bare Cu(111) surface, one impact of a neutral 5 eV H atom, incident along the normal, on a line that passes 0.71 Å from Cu at the top and 1.90 Å from Cu at the top, slab at 0 K; r2SCAN molecular dynamics (remark: not checked against measurements; one trajectory, not a mean; leaves out the loss to the electrons, which may be larger); exit angle of the reflected H (from the normal): 26 degrees; scattering angle of the reflected H (from its incident direction): 154 degrees